First-principles data

Formula  Space group  Case  Functional  Result
MgZn$_5$S$_3$Te$_3$  Pm, no. 6  -  r²SCAN  lattice constant a 7.127 Å; b 4.114 Å; c 9.993 Å
TiSiO$_4$ (titanium orthosilicate)  F$\bar{4}$3m, no. 216  Ga$_{\mathrm{Ti}}$, substitution level 1/4  GGA-PBEsol  lattice constant a 7.898 Å; doped-site bond distance d$_{avg}$, averaged over the 4 nearest neighbours 1.803 Å; change in cell volume per atom -0.140 %